Sr$_3$Y$_2$MoO$_9$ in P-3m1
functional: GGA-PBEsol
volume: 15 Å³/atom

C$_2$H$_6$S$_6$ in P2$_1$/c
functional: HSE06+D3(BJ)
remark: doubtful: it includes the strain energy of another functional's geometry
formation energy: 0.0 eV/atom

CsInMo$_2$O$_8$ in P-3m1, +2.4% strain along the [11-20] axis, no transverse cell relaxation
functional: GGA-PBEsol
remark: doubtful
hole mass (harmonic mean over directions): 3.436 m_e

W2Ir3Zn in P4/mmm
functional: HLE17
reflectance at 589 nm: 62.85 %
refractive index at 589 nm: 4.245
extinction coefficient at 589 nm: 4.266
refractive index at 193 nm: 1.252
extinction coefficient at 193 nm: 2.540